Simulation summary

Rh(cyclo[CCHCHCHCH])(C2H4)2 adsorbed on Rh(211) by optB88-vdW//rev-vdW-DF2 (remark: the same calculation in rev-vdW-DF2 missed its lab check) -> formation energy with Rh(s), CH₄(g) and H₂(g) as reference states 6.71 eV